First-principles data

- beta-Ga2O3 [C2/m], interstitial As, charge +5, no free-carrier scattering, 1e20 defects/cm³, averaged over directions: HSE06 (partly with r²SCAN force constants) + T-matrix and Boltzmann transport (remark: the same calculation in r2SCAN missed its lab check on dopants that give free carriers; the defect's scattering is probably a little low) lattice contribution to the thermal conductivity at 200 K 14.2 W/mK, lattice contribution to the thermal conductivity at 400 K 8.06 W/mK, lattice contribution to the thermal conductivity at 600 K 5.87 W/mK
- 3C-silicon carbide, Pt interstitial, 1E20 defects/cc, defect charge +2, free-carrier scattering off: r²SCAN + T-matrix and Boltzmann transport (remark: this method missed its lab check on dopants that give free carriers; the defect's scattering is probably a little low; may not be converged in the phonon mesh) lattice contribution to the thermal conductivity at 200 K 151 W/mK, lattice contribution to the thermal conductivity at 400 K 114 W/mK, lattice contribution to the thermal conductivity at 600 K 90.7 W/mK
- zincblende gallium(III) arsenide, Ti atom occupying a Ga lattice site, q = -1, S = 2/2, without phonon–carrier scattering, n_def = 1×10²⁰ cm⁻³: HSE06 (partly with r²SCAN force constants) + T-matrix and Boltzmann transport (remark: the same calculation in r2SCAN missed its lab check on dopants that give free carriers; the defect's scattering is probably a little low; leaves out scattering by the defect's spin or reorientation; from a small supercell, whose images affect the defect strongly) lattice contribution to the thermal conductivity at 200 K 43.6 W/mK, lattice contribution to the thermal conductivity at 400 K 24.0 W/mK, lattice contribution to the thermal conductivity at 600 K 16.4 W/mK
- carbon [No. 227], Cu interstitial, defect charge -2, spin moment 1 μ_B, 1×10²⁰ defects per cm³, phonon-electron scattering not included: PBEsol (partly with r²SCAN force constants) + T-matrix and Boltzmann transport (remark: the same calculation in r2SCAN missed its lab check on dopants that give free carriers; leaves out scattering by the defect's spin or reorientation; from a small supercell, whose images affect the defect strongly) lattice contribution to the thermal conductivity at 200 K 428 W/mK, lattice contribution to the thermal conductivity at 400 K 300 W/mK, lattice contribution to the thermal conductivity at 600 K 284 W/mK